Computed values

Task: estimate the DFT-r2SCAN result for the rutile tin dioxide (1 0 0) surface (P4₂/mnm) (9.5-Å-thick slab).
Answer: computed band gap 2.15 eV
In experiments on bulk SnO2 (P42/mnm), the band gap is 3.6 eV (bulk).

Task: estimate the DFT (LDA) result for Ga₃NAs₂ (Cm).
Answer: computed band gap 0.00 eV

Q: What does DFT-PBE give for AlCo3 (Pm-3m)?
A: The computed band gap is 0.00 eV.

Task: estimate the DFT-PBEsol result for Ba3SiO5 (I4/mcm).
Answer: computed band gap 3.35 eV